The initial uptake of MoO2Cl2 after the inhibitor (dimethylamino)trimethylsilane (100 Pa; a layer with a one-molecule gap in each cell wherever it stays) on bare Mo(110) versus amorphous TiO2 with 4.1 OH per nm² (precursor at 10 Pa) was studied in transition-state theory on optB88-vdW//r2SCAN+rVV10 (no better than guessing on published processes) (remark: r2SCAN+rVV10 missed its lab check on sticking probabilities; first steps on ideal surfaces, not a film's selectivity; one patch of a glass that a learned potential made; this approach missed its lab check on selectivity; uptake on Mo(110) may be too high; uptake on TiO2 may be too low), where its log10 of the ratio of the uptake rate on Mo(110) to that on TiO₂ at 250 °C equals 3.8, its log10 of the ratio of the uptake rate on Mo(110) to that on TiO₂ at 400 °C equals 4.2 and its log10 of the ratio of the uptake rate on Mo(110) to that on TiO₂ at 550 °C equals 4.4.